Simulation summary

When Si migration by the vacancy mechanism in Hf (space group P63/mmc) (on Hf's site, paired with a vacancy of Hf) is calculated with r²SCAN, the magnetic moment of Si at the transition state is 0 μB, the relaxation volume at the saddle point is -13.8 Å³ and the closest Si-Hf contact in the saddle-point configuration is 2.70 angstrom.